Calculated properties

r2SCAN gives MgMnRhPt (F-43m) a magnetization of 0.91 T and a Fermi-level spin polarization of -4 %.
r2SCAN predicts that monoclinic Ce8VS17 (C2/m, no. 12) has a magnetization of 0.059 T.
r2SCAN predicts that V4Mn5Fe (P4/mmm) has a magnetization of 0.62 T and a Fermi-level spin polarization of -38 %.
r2SCAN predicts that rhombohedral Sc3Fe8Zn (R3m, no. 160) has a magnetization of 1.10 T and a Fermi-level spin polarization of -44 %.